Computed values

orthorhombic CoScO3 (Ibca, orthorhombic) / DFT-r2SCAN / largest site-resolved magnetic moment: 2.83 μB / magnetization: 0.00 T / E(lowest non-FM order) − E(FM): -93 meV per magnetic atom
monoclinic LiMg14Ni4TcO20 (P21/m, monoclinic) / r2SCAN+U (remark: the magnetic order is undecided) / largest site-resolved magnetic moment: 1.65 μB / magnetization: 0.06 T / E(lowest non-FM order) − E(FM): -91 meV per magnetic atom